We ran r2SCAN+rVV10 on ZrCu2As2 (No. 194) and found that its density is 7.19 g/cm³, its energy above competing phases is 83 meV/atom, its cohesive energy is 4.58 eV/atom and its states at Fermi level is 0.29 per eV per atom.
We ran r2SCAN meta-GGA on SiB2O5 (No. 33) and found that its volume is 12.2 Å³ per atom.
When a (0001) slab of CoRu3 (No. 194) is calculated with r2SCAN meta-GGA, the adsorption energy of whole H2O in r2SCAN is -0.48 eV.
We ran r2SCAN+rVV10 on a (150) slab of cesium monoantimonide (No. 63) and found that its work function is 2.23 eV.
When a (010) slab of Na2Ni3Ge5 (No. 72) (treated as non-magnetic) is calculated with r2SCAN+rVV10, the work function is 3.97 eV.
We ran r2SCAN+rVV10 on Sc4As3Te (No. 221) and found that its volume is 21.5 Å³ per atom.
When a (310) slab of Bi4Mg3Te9 (No. 12) is calculated with r2SCAN+rVV10, the surface energy is 0.42 J/m².
When NiThN2 (No. 140) (compare: mixture) is calculated with PBEsol against the same mixture relaxed again, the energy in PBEsol above the mixture of its competing phases is 27 meV per atom.